Simulation summary

According to r²SCAN+rVV10//rev-vdW-DF2, bond cleavage in HCOOH* to yield HCOO* and H* on Ir(211) with an acetylacetonate adlayer of 1.6 ligands nm⁻² (1.82 nm² cell, acac: acetylacetonate) (remark: the same calculation in rev-vdW-DF2 missed its lab check on clean surfaces' barriers; the layer has a lower arrangement that the search missed; counts from the reactant's rearranged layer; the top may be too high, as its layer is in a higher form than the reactant's; the search may have missed a lower arrangement of the layer; any barrier to entering the layer is left out) has a transition-state energy referenced to the vapor-phase reactant of -0.87 eV.
According to r²SCAN-D4/SMD//B3LYP-D4, the aqueous cleavage of the Ge-O bond of Ge(OH)F2-OSiH3 (a cluster model of SiGe's oxide) by HF2⁻ (3 further explicit waters, etchant at 1 mol/L, associative path) (remark: this method missed its lab check) has a Gibbs free energy of association of the separated reactants into the reactant complex at 25 °C of 11.0 kJ mol⁻¹, a Gibbs energy change from the separated reactants to the first intermediate (adduct) at 25 °C of -43.2 kJ mol⁻¹, a relative Gibbs energy of TS2 (Ge-F formation and H transfer, 25 °C, separated reactants = 0) of -25.6 kJ mol⁻¹, a ΔG of the second intermediate vs. separated reactants (adduct, 25 °C) of -56.2 kJ mol⁻¹, a free energy of adduct intermediate IM3 with respect to the isolated reactants at 25 °C of -61.5 kJ mol⁻¹ and a relative Gibbs energy of TS4 (Ge-O bond breaking, 25 °C, separated reactants set to zero) of -28.2 kJ mol⁻¹.
At the PBEsol on HSE06 geometries level, a Cl_O center in cubic O3Y2 [Ia-3, no. 206] (charge -1, spin 1, about C1 symmetry, nucleus: Y with 6 O at 2.23 to 2.38 Å, 3.47 Å from the atom with the most spin) (remark: hardly checked against measurements for such a metal; the orbital term is left out, and may be large; the isotropic part lacks core polarization) shows an isotropic part of the ⁸⁹Y hyperfine tensor of -9.53 MHz and an anisotropic ⁸⁹Y hyperfine parameter b (A∥ = a + 2b) of -1.20 MHz.
At the transition-state theory on r²SCAN+rVV10 with PBEsol's prefactor level, a single W atom adsorbed at a close-packed step of Nb(110) (remark: this method missed its lab check on barriers; the adatom is metastable, as it's lower once it enters or rearranges the surface; the program warned about an electronic state; the slab's magnetism may be an artefact) shows a rate constant k(25 °C) per path for descent of the step by hopping of 2e-22 s⁻¹, a rate constant k(100 °C) per path for descent of the step by hopping of 1.3e-15 s⁻¹, a rate constant k(250 °C) per path for descent of the step by hopping of 7.7e-08 s⁻¹ and a rate constant k(400 °C) per path for descent of the step by hopping of 0.0016 s⁻¹.
At the HSE06 hybrid DFT level, an O vacancy near the interface of HfO2/SiO2 on Si(001) (model 2) (1.6 Å into the amorphous SiO2 from interface 3, the second interface of SiO2 with HfO2, at a site bonded to 1 Hf + 2 Si) (remark: one site in one model) shows a total spin magnetisation in charge state 0 of 0.00 Bohr magnetons and a shortest Si-Si distance across the vacancy in charge state 0 of 2.37 Å.
According to RPBE on rescaled r²SCAN geometries, boron trapped by the silicon vacancy in Si2V [P6_222, no. 180] (B next to 5 Si and 5 V) (remark: not checked against measurements) has an interstitial B–vacancy binding energy without zero-point correction (positive = attractive) of 2.11 eV and an Eb(B–vacancy) for interstitial B (positive = bound, incl. r²SCAN ZPE) of 2.18 eV.
According to HSE06 hybrid DFT, the N_i–Sc_Al center in wurtzite AlN [P6_3mc, no. 186] (charge +2, spin 1/2, about Cs symmetry, nucleus: Al with 4 N at 1.85 to 1.95 Å, 4.49 Å from the atom with the most spin, mean of 2 alike) (remark: the isotropic part lacks core polarization) has a principal ²⁷Al hyperfine coupling of smallest magnitude of 1.84 MHz, an intermediate-magnitude principal value of the ²⁷Al hyperfine tensor of 1.97 MHz and a largest-magnitude principal value of the ²⁷Al hyperfine tensor of 3.44 MHz.
According to HISS, oxygen interstitial close to the amorphous Al2O3/amorphous InGaZnO4 interface (1.5 Å into the amorphous InGaZnO4 from interface 2, bonded to 1 Al + 1 O at charge 0, bonded to 1 Al + 2 In at charge -2) (remark: one site in one model; shallow levels aren't counted; includes a wider rearrangement of the stack) has a stable charge state at the VBM of amorphous InGaZnO4 of 0.00 e and a q at EF = E_CBM of amorphous InGaZnO4 of -2 e.
According to DD-r²SCAN, the V_O–Cu_Zn center in B4 OZn (net spin 0 μB at charge +1 and 1 μB at charge 0) (remark: a lower electronic state was found; one charge is never the lowest (negative U); from an extrapolated curve; such values missed their lab check) has an E_rel (q = 0, from the q = +1 geometry) of 1.39 eV.
At the r2SCAN meta-GGA level, the V_O–Zr_Sc center in cubic O3Sc2 [Ia-3, no. 206] (in its lowest form at each charge) (remark: its two charges lie on unlike sites or axes; not checked against measurements) shows a trap level Et − Ev (+1/0) of 4.03 eV, a pressure coefficient of ε(+1/0) − EV of 2 meV/GPa and a pressure coefficient of the depth of the (+1/0) charge transition level below the conduction band edge of 7 meV/GPa.
According to DD-PBE0 on HSE06 geometries, the V_B–C_N center in BN [F-43m, no. 216] (charge -1, spin 1/2, about Cs symmetry, nucleus: N with 4 B at 1.56 to 1.59 Å, 2.48 Å from the atom with the most spin, mean of 2 alike) has a ¹⁴N Fermi contact hyperfine constant of 5.48 MHz, a nitrogen-14 anisotropic hyperfine parameter (A∥ − a)/2 of 1.95 MHz, a ¹⁴N nuclear quadrupole coupling constant of 0.05 MHz and an atomic spin population (Voronoi partitioning) of 0.030 electrons.
According to r²SCAN+rVV10, a gain peak (mostly the O-H stretch of OH bonded to two Al) in the infrared difference spectrum (after less before, reacting groups only, field normal to the surface, 20 cm-1 line width) of the step O-H* + RuCp2 → O-Ru(C5H5)* + CpH on hydroxylated α-Al2O3(0001) slab bearing 15.3 bridging OH per square nanometer of surface (1.4 nm² cell) (remark: such values missed their lab check in r2SCAN+rVV10; the product may have lower forms) has a harmonic normal-mode frequency of 3817 cm⁻¹.
At the r2SCAN meta-GGA level, a Sb_Ru center in RuSi [Pm-3m, no. 221] (remark: not checked against measurements; may not be converged with the cell's size) shows a Sb impurity formation energy, referenced to bulk Sb and bulk Ru of 7.27 eV.
According to HSE06 at r²SCAN's lattice, the H_i–Si_In center in cubic InP [F-43m, no. 216] (charge 0, C3v symmetry, local vibrational mode: the 2nd highest of 7, a bend or wag of H across its bond to Si, 2-fold degenerate) has a harmonic frequency calculated in the 64-atom host supercell with one k-point of 904 cm⁻¹.
According to DFT (PBEsol), randomly placed Si atoms on Al sites in IrAl [Pm-3m] (11.8 per 100 lattice sites, or 24% of the Al sites) (remark: a cell changed shape, which a film might not allow) has a smallest nearest-neighbour separation between silicon atoms of 2.88 Å, a shortest Si–Al distance of 2.77 Å, a shortest Si–Ir distance of 2.43 Å, a smallest nearest-neighbour separation between aluminum atoms of 2.69 Å, a shortest Al–Ir distance of 2.50 Å and a smallest nearest-neighbour separation between iridium atoms of 2.76 Å.
According to rev-vdW-DF2, the band of the C-H stretch of CH3 bonded to N (mixed with the antisymmetric C-H stretch of CH3 bonded to N; the higher in wavenumber of 2 such; 2 modes per cell) at the reacting site before the step N-Hf(NH2)(NMe2)2* + NH3 → N-Hf(NH2)2(NMe2)* + HNMe2 (earlier: Hf(NMe2)4 binds at N-H and loses NMe2 as HNMe2, then NH3 replaces the grafted group's NMe2 with NH2, releasing HNMe2) on β-Si3N4(0001) surface terminated with 6.0 NH2 and 6.0 NH per nm² (1.5 nm² cell) (remark: not checked against measurements) has an IIR per cell (E ⊥ surface) of 13 km/mol.
According to rev-vdW-DF2, PF3 adsorbed on Si-terminated IrSi(011) (axes b < a < c) precovered with 16.5 Si per nm² (1.57 nm² cell) has a r_max(F–P), adsorbate-internal bonds of 1.60 Å.
At the transition-state theory on PBEsol with r²SCAN+rVV10's prefactor level, a single W adatom on the Ta(110) surface whose outermost layer is one-quarter Ag (remark: not checked against measurements; the added element's arrangement is assumed; the prefactor is assumed, and may be tenfold off) shows a site-exchange rate per path with a top-layer atom, 25 °C of 1.3 s⁻¹, a site-exchange rate per path with a top-layer atom, 100 °C of 390 s⁻¹, a site-exchange rate per path with a top-layer atom, 250 °C of 270000 s⁻¹ and a site-exchange rate per path with a top-layer atom, 400 °C of 1e+07 s⁻¹.
At the PBEsol on r²SCAN geometries level, a Be_Os center in AlOs [Pm-3m, no. 221] (rich limits set by the pure elements or spontaneous vacancies, ignoring other compounds) (remark: not checked against measurements) shows a heat of solution of bulk beryllium at the Os-rich limit of 0.72 eV and a heat of solution of bulk beryllium at the Al-rich limit of 0.01 eV.
At the HSE06 ΔSCF on r²SCAN geometries level, the N_O–Ga_Mg center in rock-salt MgO (charge 0, atom: Mg with 1 N at 2.09 Å and 5 O at 2.10 to 2.14 Å, 2.1 Å from the defect) (remark: such values missed their lab check, which had only other elements; the frozen core may make Mg's shifts 10 to 20% too large) shows a Mg 2p XPS chemical shift relative to the defect-free host of -0.44 eV.
According to r²SCAN with a full core hole, an O atom (neighbours Ga at 1.84 Å (which has 4 O), Ga at 1.97 Å (4 O), In at 2.20 Å (5 O), In at 2.29 Å (6 O)) in amorphous InGaZnO_x (In/Ga/Zn molar ratio 2/3/1) (defect-free, quenched sample 6, 1 eV broadening, energy scale calibrated to ZnO's measured peak) (remark: not checked against measurements; a learned potential made the glass) has a peak absorption cross section at the oxygen K edge (1st peak out of 3) of 1.27 Mb, an O K-edge absorption cross section at the 2nd of 3 peaks of 1.18 Mb and an O K-edge absorption cross section at the 3rd of 3 peaks of 0.41 Mb.
According to LAK on r²SCAN geometries, an O atom (bonded to 1 In and 2 Ga; 3.45 Å from the defect) at interstitial H (charge +1; as a hydroxyl; nearest metals Ga at 2.5 Å, In at 2.6 Å, In at 2.8 Å, In at 3.1 Å and In at 3.3 Å) in amorphous InGaZnO_x (In/Ga/Zn molar ratio 3/2/1) (remark: such values missed their lab check; a learned potential made the glass) has a NQCC C_Q for ¹⁷O of -4.35 MHz.
According to r²SCAN+rVV10, the band of the rock of BH2 bonded to Ge and Si (mixed with the twist of BH2 bonded to Ge and Si; one mode per cell) at the reacting site after the step B2H6(g) → BH3* + BH3(g) (at the two atoms of one dimer (bare Si and bare Ge)) on Si (001) (2×1 phase, H-capped elsewhere) (2.4 nm² cell) (remark: not checked against measurements; the product may have lower forms) has an IIR per cell (E ⊥ surface) of 0.0 km/mol.
According to r2SCAN meta-GGA, phosphorus trapped by the ruthenium vacancy in O2Ru [P4_2/mnm, no. 136] (P next to 6 O) (remark: run without spin, though r2SCAN would give the crystal moments) has a P Bader charge of 3.57 e and a P Bader volume of 3.1 Å^3.